Q: What does RPBE on rescaled r2SCAN geometries give for cleavage along the (001) plane of titanium disilicide (space group Cmcm) (C49 structure, axes a < c < b, cut between atomic planes 1.78 Å apart, with Ti and Si outermost on both sides) (remark: not checked against measurements)?
A: The Griffith work of fracture after relaxation in a 1×1 in-plane cell (both fracture surfaces together) is 2.79 J/m2, the sum of the unrelaxed surface energies of the two cleavage faces (γ1 + γ2) is 3.04 J/m2 and the peak cohesive stress in unrelaxed cleavage, approximated by the stress at r2SCAN's peak-stress opening is 31.1 GPa.

Q: What does r²SCAN give for cleavage along the (101) plane of vanadium trialuminide (space group I4/mmm) (D022 structure, with a stepped cut in a cell of 4.89 × 7.21 Å at 74°) (remark: not checked against measurements; r2SCAN probably overstates the clean faces' magnetism)?
A: The relaxed work of separation W_sep for the lowest-energy structure found with r2SCAN (both surfaces combined) is 3.78 J/m2.